compound & space group & case & functional & remark & result \\
\hline
Sn3SiGe5C9 & P31m & +2% biaxial strain in the (0001) plane & GLLB-SC & - & hole mass (harmonic mean over directions) 0.354 m_e \\
InAlPAs & R3m & -0.5% biaxial strain in the (0001) plane & PBEsol & - & hole mass (harmonic mean over directions) 0.158 m_e; energy relative to the unstrained cell 0.556 meV/atom; mean in-plane stress, positive in tension -0.724 GPa \\
tetragonal Al$_{3}$PAs$_{2}$ & I$\bar{4}$m2, #119 & - & RPBE & - & hole mass (harmonic mean over directions) 0.270 m_e; shear modulus (Hill average) 42.03 GPa; Young's modulus (Hill average) 104.7 GPa; elastic constant C11 132.5 GPa; elastic constant C12 24.70 GPa \\
rhombohedral lithium tantalum niobium oxide Li$_{2}$TaNbO$_{6}$ & R3, #146 & +1% isotropic strain within the (0001) plane & PBEsol & - & hole mass (harmonic mean over directions) 2.093 m_e; energy relative to the unstrained cell 1.138 meV/atom; mean in-plane stress, positive in tension 2.198 GPa \\
Al4P3As & I-42m & +1% biaxial strain in the (001) plane & rSCAN & - & hole mass (harmonic mean over directions) 0.357 m_e; energy relative to the unstrained cell 1.697 meV/atom; mean in-plane stress, positive in tension 1.309 GPa \\
rhombohedral La$_{2}$GeI$_{2}$ & R$\bar{3}$m, #166 & - & r2SCAN+D3(BJ) & doubtful & hole mass (harmonic mean over directions) 0.880 m_e \\
rhombohedral NaLiTaNbO$_{6}$ & R3, #146 & under uniaxial strain of +1% in the [1$\bar{1}$00] direction, other dimensions fixed & PBE & doubtful & hole mass (harmonic mean over directions) 3.229 m_e \\
monoclinic Sb$_{4}$S$_{3}$Se$_{3}$ & Pm, #6 & -1.2% isotropic strain within the (001) plane & PBE+D3(BJ) & - & hole mass (harmonic mean over directions) 0.736 m_e; energy relative to the unstrained cell 2.066 meV/atom; mean in-plane stress, positive in tension -1.084 GPa \\